Task: estimate the DFT (LDA) result for AsIrSe (space group P213).
Answer: one-third of the trace of the high-frequency dielectric tensor 17.65, zero-frequency electronic refractive index (directional average) 4.201 and birefringence Δn (ne − no) 0.000

Q: What does DFT-r2SCAN give for F2LuO6ScSe2 (space group Pm)?
A: The one-third of the trace of the high-frequency dielectric tensor is 3.082 and the zero-frequency electronic refractive index (directional average) is 1.756.

Task: estimate the DFT-PBEsol result for Ag3PS4 (space group Pmn21) (-1% biaxial strain in the (100) plane) (remark: doubtful).
Answer: one-third of the trace of the high-frequency dielectric tensor 7.898 and zero-frequency electronic refractive index (directional average) 2.810

Q: What does DFT-PBEsol give for Bi2NaRbSe4 (space group C2) (in the unit cell of NaRbBi2S4) (remark: doubtful)?
A: The one-third of the trace of the high-frequency dielectric tensor is 12.17 and the zero-frequency electronic refractive index (directional average) is 3.489.

Task: estimate the DFT-r2SCAN result for CaGeTe2 (space group C2/m).
Answer: one-third of the trace of the high-frequency dielectric tensor 11.93 and zero-frequency electronic refractive index (directional average) 3.454

Q: What does DFT (LDA) give for CdCl2Tl2 (space group I4/mmm)?
A: The one-third of the trace of the high-frequency dielectric tensor is 5.070 and the zero-frequency electronic refractive index (directional average) is 2.252.

Q: What does DFT-PBEsol give for AgNaRb2Se4Ti (space group C222) (pressure: 4 GPa) (remark: doubtful)?
A: The one-third of the trace of the high-frequency dielectric tensor is 5.511 and the zero-frequency electronic refractive index (directional average) is 2.348.

Q: What does AM05 give for O12Sc6W (space group R-3)?
A: The one-third of the trace of the high-frequency dielectric tensor is 5.317, the zero-frequency electronic refractive index (directional average) is 2.306 and the birefringence Δn (ne − no) is -0.055.

Task: estimate the HLE16 result for CsI2 (space group C2/m).
Answer: one-third of the trace of the high-frequency dielectric tensor 3.751 and zero-frequency electronic refractive index (directional average) 1.937

Q: What does DFT-r2SCAN give for Na2SSb2SeTe2 (space group P1) (remark: doubtful)?
A: The one-third of the trace of the high-frequency dielectric tensor is 9.993 and the zero-frequency electronic refractive index (directional average) is 3.161.

Q: What does DFT-PBEsol give for AlCdGaSSe2Te (space group P1)?
A: The one-third of the trace of the high-frequency dielectric tensor is 7.255 and the zero-frequency electronic refractive index (directional average) is 2.693.

Q: What does DFT (LDA) give for AsF4K (space group C2)?
A: The one-third of the trace of the high-frequency dielectric tensor is 2.236 and the zero-frequency electronic refractive index (directional average) is 1.495.

Task: estimate the DFT-PBEsol result for CuSTeY (space group R-3m) (remark: doubtful).
Answer: one-third of the trace of the high-frequency dielectric tensor 11.18 and zero-frequency electronic refractive index (directional average) 3.344

Task: estimate the DFT-PBEsol result for ordered Mg0.5Zn0.5I (space group P63/mmc) (in the unit cell of MgHgI2).
Answer: one-third of the trace of the high-frequency dielectric tensor 4.095, zero-frequency electronic refractive index (directional average) 2.024 and birefringence Δn (ne − no) -0.208

Q: What does DFT-PBEsol give for O5SSrTa2 (space group Cm)?
A: The one-third of the trace of the high-frequency dielectric tensor is 4.708 and the zero-frequency electronic refractive index (directional average) is 2.170.

Task: estimate the DFT-PBEsol result for AgCdCl2I (space group Cm) (remark: doubtful).
Answer: one-third of the trace of the high-frequency dielectric tensor 4.362 and zero-frequency electronic refractive index (directional average) 2.089

Task: estimate the DFT-r2SCAN result for Al2BeSeTe3 (space group P1).
Answer: one-third of the trace of the high-frequency dielectric tensor 6.770 and zero-frequency electronic refractive index (directional average) 2.602

Task: estimate the DFT (LDA) result for tantalum pentoxide (space group Cmmm) ((010) biaxial strain, ε∥ = +2.4%, ε⊥ = 0).
Answer: one-third of the trace of the high-frequency dielectric tensor 5.754 and zero-frequency electronic refractive index (directional average) 2.399
When unstrained Ta2O5 (phase not stated) is measured, the electronic permittivity is 4.84 (refractive index squared) and the refractive index is 2.24 (single crystal, at 514.5 nm).

Task: estimate the DFT-PBEsol result for Zn5S3Te2 (space group C2).
Answer: one-third of the trace of the high-frequency dielectric tensor 7.461 and zero-frequency electronic refractive index (directional average) 2.731

Q: What does HLE16 give for CaLa2SnO6 (space group R3)?
A: The one-third of the trace of the high-frequency dielectric tensor is 4.485, the zero-frequency electronic refractive index (directional average) is 2.118 and the birefringence Δn (ne − no) is -0.118.

Q: What does r²SCAN+D3(BJ)-ATM give for CsO (space group Cmce)?
A: The one-third of the trace of the high-frequency dielectric tensor is 3.052 and the zero-frequency electronic refractive index (directional average) is 1.747.

Task: estimate the DFT-r2SCAN result for Cs3RbPd2Te4 (space group C2) (at 4 GPa) (remark: doubtful).
Answer: one-third of the trace of the high-frequency dielectric tensor 6.984 and zero-frequency electronic refractive index (directional average) 2.643

Task: estimate the DFT-PBEsol result for AsO10PTa2 (space group P-4m2).
Answer: one-third of the trace of the high-frequency dielectric tensor 4.244, zero-frequency electronic refractive index (directional average) 2.060 and birefringence Δn (ne − no) 0.069

Task: estimate the DFT-PBEsol result for ordered Zn0.75Cd0.25S (space group P-43m).
Answer: one-third of the trace of the high-frequency dielectric tensor 6.188, zero-frequency electronic refractive index (directional average) 2.488 and birefringence Δn (ne − no) 0.000